Simulation summary

A neutral N monovacancy (VN) in Mn6N in No. 12 (Mn-rich case, periodic cell with 28 atoms) was studied in DFT-HSE06 (remark: doubtful: it includes the strain energy of another functional's geometry), where its defect formation energy equals 13.3 eV. Within MS1, a neutral Be monovacancy (VBe) in BeHg3Te4 in No. 215 (32-atom cell, chemical potentials of the pure elements) (remark: doubtful: it includes the strain energy of another functional's geometry) is found to have a defect formation energy of 1.4 eV. A neutral O monovacancy (VO) (4-fold site) in LiH3O2 in No. 12 (48-atom cell, chemical potentials of the pure elements) was studied in rVV10, where its defect formation energy equals 4.0 eV. The neutral C interstitial (C_{i}) in Pd5AuIn6 in No. 10 (24-atom cell, chemical potentials of the pure elements) was studied in MACE-MPA-0 (machine-learned potential) (remark: doubtful), where its defect formation energy equals 3.5 eV.